Compound	Symmetry	Functional	Formation energy [eV per atom]	measured
ZrSnSe2Te2	C2/m	MS0	-0.68	-
HfZr2TiO8	Cmmm	LDA	-3.69	-
PbCd5Se6	C2/m	PBEsol	-0.50	-
Fe3Pb	P6_3/mmc	PBEsol	0.30	-
CaCo3ZnAl	P2/m	r2SCAN	-0.14	-
Sc3CoPd2Ag3Zn3	Imm2	r2SCAN	-0.39	-
ordered GaSb0.5As0.5	Cm	r2SCAN	-0.22	-
NaTe	P6_3/mmc	LDA	-0.70	NaTe (phase not stated): formation enthalpy -173.3 kJ/mol, or -0.8981 eV/atom